Simulation summary

[r2SCAN+rVV10] one Ag atom on free-standing monolayer 1H-WS2 with two neighbouring S vacancies in the upper face, where it lands from above (remark: this method missed its lab check): signed height from the midplane of the layer, positive above = 2.10 angstrom
[DD-r2SCAN] monoclinic hafnium oxide, Hg_Hf defect, N↑ − N↓ equivalent to 1 μB at q = +1 and 0 μB at q = 0 (remark: such values missed their lab check): vertical transition energy for radiative electron capture, initial charge state +1 = 3.84 eV, vertical defect-to-conduction-band transition energy, initial charge 0 = 6.04 eV
[rev-vdW-DF2] low-cristobalite SiO2(101) (single-silanol coverage: 4.9 nm⁻²), band of the rock of CH3 bonded to C (mixed with the C-C stretch of CH3 bonded to C; the 3rd highest in wavenumber of 4 such; 6 modes per cell) at the reacting site after the step O-H* + Mo(NtBu)2(NMe2)2 → O-Mo(NtBu)2(NMe2)* + HNMe2, cell area 1.6 nm² (remark: such values missed their lab check in r2SCAN+rVV10; the product may have lower forms): harmonic vibrational frequency (intensity-weighted average) = 906 cm⁻¹
[r2SCAN-D4//ωB97X-D3(BJ)] gas-phase dissociative electron attachment e⁻ + Si(O)Me2 → SiMe2⁻ + O (remark: not checked against measurements): reaction threshold energy from thermochemistry at 0 K = 6.09 eV
[r2SCAN-D4/SMD//B3LYP-D4] the aqueous cleavage of the Si-O bond of Si(OSi(OH)3)F2-OSi(OH)3 (a cluster model of SiO2) by HF with H3O⁺, 3 further explicit waters, etchant at 1 mol/L, its parts already together, associative path (remark: this method missed its lab check): ΔG‡(25 °C, largest rise from reactants or any earlier minimum) = 42.8 kJ/mol, log10(k_Eyring/s⁻¹) per bond at 25 °C with 1 mol/L pre-associated etchant = 5.3
[rev-vdW-DF2] trifluoroacetylacetone (enol) adsorbed on bare CoSi2(111), ending in a Si-Co-Si trilayer, non-dissociative adsorption, θ = 0.91 nm⁻² (remark: distant slab atoms move, so it may depend on the cell's size): shortest O(adsorbate)-Si(surface) bond length = 1.74 angstrom
[r2SCAN+rVV10] (0001) face of beta-Si3N4 bearing 6.0 NH2 and 6.0 NH species per square nanometre, surface N atom (bonded to H and Si, and to Si of the adsorbate; donating an H bond to N; level with the adsorbate-free surface's top heavy atom) beside the adsorbed product of the step N-H* + Si(nPr)Cl3 → N-Si(nPr)Cl2* + HCl, surface coverage 0.67 nm⁻² (remark: the product may have lower forms): d(N–H) = 1.04 angstrom, d(N–Si) = 1.74 angstrom, N(surface)-Si(adsorbate) bond distance = 1.68 angstrom, r(H···N) as hydrogen-bond donor = 1.82 angstrom
[transition-state theory on r2SCAN+rVV10] H12Si108 model of a-Si:H with 10% H, reaction Si-H + HF → Si-F + H2 of one molecule with one Si-H bond, cleaving one typical 1.5 Å bond, attacked Si center with r_Si–H = 1.50 Å and r_Si–Si = 2.35/2.36/2.36 Å, leaving H coordinated by 1 Si (remark: not checked against measurements; a learned potential made the glass; some cells of the glass have a lower form; no tunnelling or back reaction): log10(r/s⁻¹) for the per-bond rate r at 400 °C and an equilibrium gas pressure of 1 bar = -3.6, log10(r/s⁻¹) for the per-bond rate r at 900 °C and an equilibrium gas pressure of 1 bar = 0.7
[r2SCAN on r2SCAN+rVV10 geometries] bare NiSi(010), in the setting Pnma, whose b is the shortest axis, surface Si atom (bonded to H, 4 Ni and Si; 0.1 Å above the adsorbate-free surface's top heavy atom) beside reacted HF (split into F (on Si) and H (on Si)), coverage 0.89 per nm² (remark: the thin slab distorts; the surface is metastable, as it has a lower form; other products may be lower): ground-state partial charge on Si from Bader analysis = 0.87 e, final-state Bader charge of Si, including the core-hole charge = -0.07 e
[r2SCAN+rVV10] unsupported (-111) nanosheet comprising 3 cationic layers of m-ZrO2 (P21/c), bare slab, in-plane cell relaxed, areas from the unrelaxed cell (remark: not checked against measurements): mean cation Bader charge QB in cation layer 1 from the surface, averaged over the upper and lower faces = 2.64 e, mean cation Bader charge QB in cation layer 2 from the surface, averaged over the upper and lower faces = 2.68 e
[DFT-r2SCAN] a Si dangling bond (backed by two Si and one O) near the interface of SiO2 on Si(001), 1.2 Å into the Si from interface 1, total charge 0, reaction: Si-H + H2O → Si-OH + H2 (remark: one path at one site in one model; not checked against measurements): initial-state energy relative to the isolated neutral passivated site and gas-phase H2O = -0.45 eV, energy at the top of the reaction barrier, taking the isolated uncharged passivated site plus H2O in vacuum as zero = 0.86 eV
[DFT-PBEsol] Y:ZrO2, monoclinic P21/c, with Y on 6.25% of cation sites, compensating V_O on 1.56% and uncompensated V_O on 3.12% of O sites, unstressed, disorder represented by a single Zr30Y2O61 quasirandom cell (remark: not checked against measurements): energy difference from the polar Pca2_1 phase, E − E(Pca2_1) = -32.3 meV per formula unit
[RPBE//rev-vdW-DF2] W(OH)* ⟶ W* + OH* dissociation on the Si-terminated (112) facet of WSi2 (tetragonal phase) (remark: this method puts whole depositions too far uphill): reaction energy with each species adsorbed separately = 0.64 eV
[r2SCAN+rVV10] atomic Cl adsorbed on bare diamond(100), with symmetric dimers (2×1), coverage of 0.99 nm⁻²: adsorbate charge state from Bader charge analysis (net charge, electron gain negative) = -0.24 e, vacuum level shift upon adsorption = 0.01 eV, adsorbate spin magnetic moment from Hirshfeld partitioning (absolute value) = 0.04 μ_B
[DFT-r2SCAN] a Si dangling bond (backed by three N) near the interface of Si3N4 on the polar faces of GaN, 1.0 Å into the amorphous Si3N4 from interface 2, the N face, (000-1), of GaN against Si3N4, Fermi level at the VBM of GaN, against H2 molecules (remark: one site in one model; not checked against measurements): formation energy starting from the H-saturated site, charge state q = +1 = -0.74 eV, formation energy starting from the H-saturated site, charge state q = 0 = 1.63 eV, formation energy starting from the H-saturated site, charge state q = -1 = 4.35 eV
[HSE06 on r2SCAN geometries] amorphous InGaZnO4, O atom (bonded to 1 In, 1 Ga and 2 Zn; 3.00 Å from the defect) at an O vacancy holding one H (charge -1; as H on metal; the missing O was bonded to 2 Ga and 1 Zn; nearest metals Ga at 1.9 Å, Zn at 2.5 Å, Ga at 2.9 Å, Ga at 3.1 Å and In at 3.6 Å) (remark: such values missed their lab check; a learned potential made the glass; metals trap two of the electrons, and in HSE06 such forms are almost never as stable as charge +1; includes a lasting rearrangement of the glass): C_Q(¹⁷O) = 2.25 MHz
[unimolecular rate theory on CCSD(T)//PBE0-D3(BJ)] gaseous CH3C(CH3)NH, 10 Pa in 100 Pa N2 (remark: the same calculation in ωB97M-V missed its lab check on main-group rates; faster routes may be missing): log₁₀ k_uni,tot (s⁻¹), upper bound for one-step decomposition at T = 100 °C = -32.8, log₁₀ k_uni,tot (s⁻¹), upper bound for one-step decomposition at T = 200 °C = -21.9, log₁₀ k_uni,tot (s⁻¹), upper bound for one-step decomposition at T = 300 °C = -14.7, log₁₀ k_uni,tot (s⁻¹), upper bound for one-step decomposition at T = 400 °C = -9.8, minimum possible temperature for the overall single-step unimolecular decomposition rate to reach 0.01 s⁻¹ = 660 °C
[RPBE//rev-vdW-DF2] reaction Ru(Me-amd)* + O* → Ru(CH3NC(CH3)NCH2)* + OH* on Ru(10-11), Me-amd: N,N'-dimethylacetamidinate: activation energy relative to the separately adsorbed reactants = 1.50 eV
[ωB97M-V//PBE0-D3(BJ)] the gas-phase reaction Ta(NtBu)Cl3 → Ta(NtBu)Cl2 + Cl: bond-breaking enthalpy at 298 K = 472.4 kJ/mol, Gibbs free energy of reaction at 298 K and 1 bar = 425 kJ/mol, Gibbs free energy of reaction at 500 K and 1 bar = 392 kJ/mol, Gibbs free energy of reaction at 700 K and 1 bar = 359 kJ/mol
[PBE0-D3(BJ)] gaseous NiCl2(py), py: pyridine: Ni-Cl bond length (central atom to ligand) = 2.134 angstrom, Ni-N bond length (central atom to ligand) = 2.004 angstrom, IAO atomic charge at the Ni center = 1.17 e, Bader charge of the central Ni atom = 1.11 e
[r2SCAN+rVV10] O-deficient, Fe-doped monoclinic ZrO2 (P21/c), 18.8% of cation sites holding Fe and 4.69% of O sites empty for charge neutrality, unstressed, disorder represented by a single Zr26Fe6O61 quasirandom cell (remark: an electronic state is unsure): ⟨Z*⟩ of Fe = 3.64 e, ⟨Z*⟩ of Zr = 5.29 e, ⟨Z*⟩ of O = -2.61 e
[r2SCAN+SOC + Boltzmann transport with a constant mean free path] Bi2Te3-type indium(III) telluride (space group R-3m, No. 166), r2SCAN-relaxed structure (remark: not checked against measurements; without dispersion, so weakly bound layers or chains may lie too far apart): three-axis average of the transverse orbital MR at a field-mean free path product of 100 T nm = 1.1 %, three-axis average of the transverse orbital MR at a field-mean free path product of 1000 T nm = 62 %, longitudinal orbital MR (three-axis average, field × mean free path = 100 T nm) = 0.42 %, longitudinal orbital MR (three-axis average, field × mean free path = 1000 T nm) = 14 %
[RPBE + dilute-defect thermodynamics with r2SCAN vibrations] CaAl2 (space group Fd-3m, No. 227), Ca_Al defect (remark: not checked against measurements): log₁₀ of the thermal-equilibrium defect concentration per lattice site at 400 °C at exact stoichiometry = -10.0, log10 ceq (per lattice site) at 400 °C, Al-rich by 0.2 at.% = -15.6, log10 ceq (per lattice site) at 400 °C, Ca-rich by 0.2 at.% = -2.7
[LAK on r2SCAN geometries] amorphous In-Ga oxide (In:Ga = 1:2), In atom (neighbours O at 2.07, 2.10, 2.11, 2.20 and 2.30 Å; nearest metal Ga at 3.10 Å; 2.27 Å from the defect) at an O vacancy (charge +1; the missing O was bonded to 1 In and 2 Ga; nearest metals Ga at 1.8 Å, Ga at 2.0 Å, In at 2.3 Å, In at 3.3 Å and Ga at 3.5 Å) (remark: not checked against measurements; a learned potential made the glass; it may ionize in a larger cell; the isotropic part lacks core polarization; this form is never the stable one in HSE06): ¹¹⁵In isotropic hyperfine coupling constant = 162 MHz, A_min(¹¹⁵In) (hyperfine principal value of smallest magnitude) = 156 MHz, second-strongest principal hyperfine coupling to the indium-115 nucleus = 156 MHz, ¹¹⁵In HFCC (largest-magnitude principal component) = 175 MHz
[rev-vdW-DF2//r2SCAN+rVV10] Si(111) with a monolayer of H (one on each outermost Si atom), etch step (*Si)Ge(OH)3 + HCl(g) → *SiH + GeCl(OH)3(g) (HCl breaking the last Ge-Si back bond), 1.15 nm² surface cell (remark: r2SCAN+rVV10 missed its lab check on barriers): activation barrier relative to the adsorbed reactants = 1.61 eV, ΔE‡ measured from the separated reactants = 1.17 eV, reverse barrier from the adsorbed products = 1.47 eV
[RPBE//PBE0-D3(BJ)] gas-phase reaction Al(CH3)2Cp → Al(CH3) + cyclo[CH(CH3)CHCHCHCH] (remark: the same calculation in ωB97M-V missed its lab check on main-group barriers): activation enthalpy ΔH‡ at 298 K, one step = 282.8 kJ/mol
[PBE0-D3(BJ)] the gas-phase reaction Hf(NiPr2)(OMe)3 → HfH(OMe)3 + iPrN=CMe2 (remark: not checked against measurements; the saddle lies below the separated products): ΔH‡_298K for a single step = 162.9 kJ/mol, single-step entropy of the transition state relative to the reactants at 298 K and 1 bar = -20 J/(mol K)
[rev-vdW-DF2] P2 on the (110) surface of molybdenum (remark: some starts fell apart, so it may be short-lived): shortest adsorbate-to-substrate P–Mo bond distance = 2.42 angstrom, intra-adsorbate P–P bond length = 2.25 angstrom
[B2GP-PLYP-D3(BJ)//ωB97X-D3(BJ)] electron-attachment-induced SH loss from gas-phase TiH3(SH) giving TiH3⁻ (remark: not checked against measurements): reaction threshold energy from thermochemistry at 0 K = 2.23 eV
[CCSD(T)//ωB97X-D3(BJ)] gas-phase ion-pair formation e⁻ + YCl2(SMe) → YCl2⁺ + SMe⁻ + e⁻ (remark: not checked against measurements): reaction threshold energy from thermochemistry at 0 K = 8.61 eV
[ωB97M-V without VV10//ωB97X-D3(BJ)] gaseous BCl2(SMe), name: dichloro(methanethiolato)borane (remark: not checked against measurements): mean static electronic polarizability volume α′ = 11.3 Å^3
[r2SCAN+rVV10] monoclinic (P21/c) ZrO2 with N on 3.12% of the anion sites and compensating vacancies on 1.56% of the O sites, clamped to the polar phase's (001) plane at -2% biaxial strain, in its own lowest orientation, Zr32O61N2 cell: ⟨Z*⟩ of Zr = 5.28 e, ⟨Z*⟩ of N = -3.24 e, ⟨Z*⟩ of O = -2.66 e